Relaxed structures from a DFT study of N2 adsorbed on Rh(111) precovered with 6.0 Cl per nm²

They can include metastable forms and reference structures, such as a clean host or a free molecule. Learned potentials proposed many of the starting structures, and made any amorphous part.

A slab (Cl6N2Rh64), relaxed in rev-vdW-DF2 with the first 32 atoms held:
72
Lattice="10.7803 0 0 -5.3901 9.336 0 0 0 22.5" pbc="T T F"
Rh 0 1.556 6
Rh 2.695 1.556 6
Rh 5.39 1.556 6
Rh 8.085 1.556 6
Rh -1.347 3.89 6
Rh 1.347 3.89 6
Rh 4.043 3.89 6
Rh 6.738 3.89 6
Rh -2.695 6.224 6
Rh 0 6.224 6
Rh 2.695 6.224 6
Rh 5.39 6.224 6
Rh -4.043 8.558 6
Rh -1.348 8.558 6
Rh 1.348 8.558 6
Rh 4.043 8.558 6
Rh 1.347 0.778 8.2
Rh 4.043 0.778 8.2
Rh 6.738 0.778 8.2
Rh 9.433 0.778 8.2
Rh 0 3.112 8.2
Rh 2.695 3.112 8.2
Rh 5.39 3.112 8.2
Rh 8.085 3.112 8.2
Rh -1.347 5.446 8.2
Rh 1.347 5.446 8.2
Rh 4.043 5.446 8.2
Rh 6.738 5.446 8.2
Rh -2.695 7.78 8.2
Rh 0 7.78 8.2
Rh 2.695 7.78 8.2
Rh 5.39 7.78 8.2
Rh 5.406 0.002 10.37
Rh 8.095 0.003 10.401
Rh 10.766 0.017 10.373
Rh 1.358 2.33 10.371
Rh 4.045 2.343 10.363
Rh 6.729 2.326 10.401
Rh 9.423 2.346 10.4
Rh 0.001 4.661 10.364
Rh 2.692 4.671 10.422
Rh 5.382 4.684 10.373
Rh 8.075 4.652 10.369
Rh -4.038 6.997 10.364
Rh -1.351 7.014 10.368
Rh 1.332 6.993 10.373
Rh 4.031 7.005 10.36
Rh -2.708 9.334 10.367
Rh 5.402 1.538 12.523
Rh 2.693 1.551 12.524
Rh -1.38 3.886 12.521
Rh -2.708 6.237 12.523
Rh -0.006 6.227 12.53
Rh 5.389 6.23 12.521
Rh -1.358 8.544 12.525
Rh -4.031 8.563 12.526
Rh 4.048 8.585 12.522
Rh 0.016 1.571 12.555
Rh 1.377 3.865 12.568
Rh 4.044 3.929 12.572
Rh 6.715 3.908 12.559
Rh 2.655 6.214 12.575
Rh 1.345 8.539 12.551
Rh 8.081 1.557 12.687
Cl 4.045 0.678 14.418
Cl -1.456 5.487 14.416
Cl 5.46 7.851 14.418
N 8.073 1.561 14.617
Cl 0.716 2.681 14.558
Cl 5.405 3.969 14.556
Cl 1.928 7.368 14.555
N 8.07 1.562 15.733

A slab (Cl6N2Rh64), relaxed in rev-vdW-DF2 with the first 32 atoms held:
72
Lattice="10.7803 0 0 -5.3901 9.336 0 0 0 22.5" pbc="T T F"
Rh 0 1.556 6
Rh 2.695 1.556 6
Rh 5.39 1.556 6
Rh 8.085 1.556 6
Rh -1.347 3.89 6
Rh 1.347 3.89 6
Rh 4.043 3.89 6
Rh 6.738 3.89 6
Rh -2.695 6.224 6
Rh 0 6.224 6
Rh 2.695 6.224 6
Rh 5.39 6.224 6
Rh -4.043 8.558 6
Rh -1.348 8.558 6
Rh 1.348 8.558 6
Rh 4.043 8.558 6
Rh 1.347 0.778 8.2
Rh 4.043 0.778 8.2
Rh 6.738 0.778 8.2
Rh 9.433 0.778 8.2
Rh 0 3.112 8.2
Rh 2.695 3.112 8.2
Rh 5.39 3.112 8.2
Rh 8.085 3.112 8.2
Rh -1.347 5.446 8.2
Rh 1.347 5.446 8.2
Rh 4.043 5.446 8.2
Rh 6.738 5.446 8.2
Rh -2.695 7.78 8.2
Rh 0 7.78 8.2
Rh 2.695 7.78 8.2
Rh 5.39 7.78 8.2
Rh 5.404 0.005 10.401
Rh 8.074 0.014 10.378
Rh 10.769 0 10.367
Rh -1.331 2.333 10.37
Rh 1.348 2.348 10.374
Rh 4.022 2.33 10.374
Rh 6.733 2.349 10.386
Rh -2.692 4.665 10.358
Rh -0.003 4.677 10.42
Rh 2.693 4.677 10.418
Rh 5.382 4.664 10.358
Rh -4.047 7.019 10.366
Rh -1.358 6.994 10.372
Rh 1.341 6.996 10.364
Rh 4.046 6.995 10.367
Rh -2.684 9.335 10.371
Rh 2.704 1.547 12.527
Rh -0.007 1.552 12.521
Rh 6.728 3.895 12.506
Rh -2.701 6.237 12.523
Rh 2.711 6.211 12.54
Rh 5.375 6.237 12.528
Rh -4.052 8.549 12.523
Rh 1.351 8.602 12.534
Rh 4.053 8.562 12.527
Rh 5.375 1.552 12.574
Rh 8.092 1.567 12.559
Rh -1.342 3.87 12.557
Rh 4.028 3.877 12.564
Rh -0.038 6.227 12.567
Rh -1.342 8.543 12.551
Rh 1.344 3.927 12.685
Cl 1.324 0.672 14.422
Cl 6.685 5.591 14.415
Cl 2.789 7.785 14.414
Cl 4.673 2.663 14.555
Cl 8.741 2.694 14.554
N 1.325 3.99 14.616
Cl -0.71 7.42 14.556
N 1.315 4.051 15.73

A slab (Cl6N2Rh64), relaxed in rev-vdW-DF2 with the first 32 atoms held:
72
Lattice="10.7803 0 0 -5.3901 9.336 0 0 0 22.5" pbc="T T F"
Rh 0 1.556 6
Rh 2.695 1.556 6
Rh 5.39 1.556 6
Rh 8.085 1.556 6
Rh -1.347 3.89 6
Rh 1.347 3.89 6
Rh 4.043 3.89 6
Rh 6.738 3.89 6
Rh -2.695 6.224 6
Rh 0 6.224 6
Rh 2.695 6.224 6
Rh 5.39 6.224 6
Rh -4.043 8.558 6
Rh -1.348 8.558 6
Rh 1.348 8.558 6
Rh 4.043 8.558 6
Rh 1.347 0.778 8.2
Rh 4.043 0.778 8.2
Rh 6.738 0.778 8.2
Rh 9.433 0.778 8.2
Rh 0 3.112 8.2
Rh 2.695 3.112 8.2
Rh 5.39 3.112 8.2
Rh 8.085 3.112 8.2
Rh -1.347 5.446 8.2
Rh 1.347 5.446 8.2
Rh 4.043 5.446 8.2
Rh 6.738 5.446 8.2
Rh -2.695 7.78 8.2
Rh 0 7.78 8.2
Rh 2.695 7.78 8.2
Rh 5.39 7.78 8.2
Rh 8.08 4.669 10.343
Rh -0.001 0.014 10.375
Rh 5.379 0.004 10.361
Rh -1.35 2.337 10.4
Rh 1.352 2.342 10.415
Rh 4.047 2.331 10.395
Rh 6.733 2.34 10.362
Rh -0.002 4.662 10.363
Rh 2.701 4.659 10.373
Rh 5.388 4.675 10.391
Rh -4.039 7.003 10.365
Rh -1.341 7.006 10.404
Rh 1.341 7.016 10.373
Rh 4.033 6.994 10.369
Rh -2.715 9.333 10.371
Rh 2.711 9.334 10.366
Rh 5.387 1.574 12.523
Rh 8.099 1.558 12.522
Rh -1.362 3.899 12.543
Rh 1.354 3.88 12.537
Rh 6.735 3.914 12.546
Rh -2.68 6.219 12.546
Rh 2.694 6.236 12.533
Rh 5.372 6.206 12.528
Rh -0.012 6.263 12.535
Rh -4.04 8.557 12.529
Rh 1.348 8.554 12.534
Rh 4.029 8.558 12.531
Rh 2.691 1.552 12.564
Rh 4.057 3.883 12.572
Rh -1.376 8.549 12.57
Rh -0.006 1.586 12.677
Cl 6.808 0.76 14.405
Cl 1.309 5.481 14.399
Cl 5.28 7.704 14.416
Cl 3.241 0.302 14.548
Cl -2.611 4.707 14.452
N -0.046 1.678 14.609
Cl 4.444 3.852 14.823
N -0.072 1.762 15.721
